{"compound": "low-cristobalite SiO₂(101) (single-silanol coverage: 4.9 nm⁻²)", "system": "band of the O-H stretch of hydrogen-bonded OH bonded to Si (the higher in wavenumber of 2 such; one mode per cell) at the reacting site after the step O-H* + SiMe3(OEt) → O-SiMe2(OEt)* + CH4, in-plane cell area of 1.6 nm²", "method": "r2SCAN+rVV10", "remark": "not checked against measurements; the product may have lower forms", "infrared intensity (per cell, field normal to the surface) [km/mol]": 200}